{"formula": "SiSn", "sg": "Amm2", "case": "(010) surface, 15.0 Å film, hydrogen-capped", "xc": "PBE", "remark": "doubtful", "density of electronic states g(E) within roughly 0.2 eV on either side of the Fermi level [states/eV per atom]": 0.025}
{"formula": "ordered NaLiTe₀.₅Se₀.₅", "sg": "R3m", "case": "(11-20) surface plane, 4.7 Å film", "xc": "PBE", "remark": "doubtful: it includes the strain energy of another functional's geometry", "specific surface energy [J m⁻²]": 0.2}
{"formula": "zinc blende cadmium selenide", "case": "(1 1 0) surface plane, 4.3 Å film", "xc": "PBE0@PBE", "calculated bandgap [eV]": 3.4, "experiment": "bulk CdSe (zincblende, F-43m): band gap = 1.67 eV"}
{"formula": "MnHgSeTe", "sg": "P3m1", "case": "(11-20) surface, 8.8 Å film", "xc": "PBEsol", "remark": "not the ground state", "ionization potential (IP) [eV]": 4.8}
{"formula": "LaNiBN", "sg": "P4/nmm", "case": "(0 0 1) surface plane, 14.7 Å film", "xc": "PBEsol", "average nearest-neighbor distance ⟨dNN⟩ [Å]": 1.895, "film thickness (nucleus to nucleus) [Å]": 12.38, "minimum distance between any two atoms [Å]": 1.442}
{"formula": "Te", "sg": "C2", "xc": "rVV10", "bulk modulus B [GPa]": 28, "experiment": "Te (P3121): bulk modulus = 23 GPa (measurement temperature between 1 and 300 K)"}
{"formula": "tin(IV) sulfide", "case": "P-on-S substitution in a sheet, 1 in 24", "xc": "PBEsol", "remark": "doubtful", "electron affinity χ [eV]": 6.1}
{"formula": "rutile germania", "sg": "P4₂/mnm", "case": "F-on-O substitution, 1 in 16", "xc": "PBE", "remark": "doubtful: it includes the strain energy of another functional's geometry", "substitution energy E_sub [eV]": 0.4}
{"formula": "Na2HF", "sg": "P4/mmm", "case": "(110) surface, 7.0 Å film", "xc": "SevenNet-l3i5+D3(BJ) (machine-learned potential)", "specific surface energy [J m⁻²]": 0.4}
{"formula": "Ta", "sg": "Im-3m", "case": "(110) surface, 9.3 Å film", "xc": "PBEsol", "density of electronic states g(E) within roughly 0.2 eV on either side of the Fermi level [states/eV per atom]": 1.285}
{"formula": "Zn₂GeP₂Cl₂", "sg": "C2", "case": "nanosheet, 1 layer", "xc": "HSE06@PBE", "calculated smallest direct gap [eV]": 1.877}
{"formula": "zirconium mononitride", "sg": "P6₃/mmc", "xc": "PBE", "density of electronic states g(E) within roughly 0.2 eV on either side of the Fermi level [states/eV per atom]": 0.368, "mean Fermi speed [10⁵ m/s]": 4.637}
{"formula": "B1 lead(II) sulfide", "case": "(1 1 0) surface plane, 4.2 Å film", "xc": "PET-MAD-S 1.6 (machine-learned potential)", "specific surface energy [J m⁻²]": 0.2}
{"formula": "ScNi₄N₅", "sg": "P4/mmm", "xc": "PBEsol", "net magnetization [μB/atom]": 0.0}
{"formula": "lithium hydroxide", "case": "neutral Li vacancy in a sheet, 24-atom cell", "xc": "PBE", "electron affinity χ [eV]": 4.9}
{"formula": "SrCa₂Hg₃", "sg": "P-3m1", "xc": "PBEsol", "ΔEf [eV per atom]": -0.6}